Simulation summary

Fe4As4Sb3P (space group Cm)
functional: GGA-PBEsol
ΔH_f: -0.2 eV/atom

SrMg2PtIn (space group I4mm), (100) surface, 6.6 Å film
functional: r²SCAN
calculated band gap: 0.0 eV

Hf3Zr2C5 (space group I4/mmm), (110) surface, 9.3 Å film
functional: r2SCAN+SOC
electron work function: 4.0 eV

AuAgSn2 (space group P21/m)
functional: PET-MAD-S 1.6 (machine-learned potential)
ΔH_f: 0.0 eV/atom